{"compound": "InGaZnO4 in the amorphous state", "system": "Zn atom (bonded to 5 O; 3.35 Å from the defect) at interstitial H (charge -1; as a hydroxyl; nearest metals Ga at 2.5 Å, Ga at 2.5 Å, Ga at 2.8 Å, Ga at 2.9 Å and In at 3.0 Å)", "method": "r2SCAN", "remark": "not checked against measurements; a learned potential made the glass; metals trap two of the electrons, and in HSE06 such forms are almost never as stable as charge +1; includes a lasting rearrangement of the glass; without the cell's charged background, about 0.2 eV higher per unit of positive charge; with the core hole its sign may differ", "initial-state zinc 1s core-electron binding energy minus its mean value in the film without defects [eV]": 0.22, "initial-state Zn 1s core-level binding energy shift relative to the same atom in the defect-free structure [eV]": 0.25}